We ran DD-r²SCAN on S on O's site next to a vacancy of Ga in beta-Ga2O3 (space group C2/m) (on the Ga site with 4 O neighbours at a mean 1.84 Å and the O site with 3 Ga neighbours at a mean 1.87 Å, net spin 1 μB at charge 0 and 0 μB at charge -1) (remark: the same atoms are lower as another defect; the host also self-traps holes; such values missed their lab check) and found that its vertical emission energy for radiative hole capture at charge state -1 is 2.38 eV and its vertical photoionisation energy for hole release from charge state 0 is 5.06 eV.
We ran r²SCAN+rVV10 on rock salt ZnO with Al on 8.33% of the cation sites and compensating vacancies on 4.17% of the cation sites (stress-free, one quasi-random Zn42Al4O48 cell) and found that its average Bader charge of Zn is 1.34 e, its average Bader charge of Al is 2.58 e and its average Bader charge of O is -1.39 e.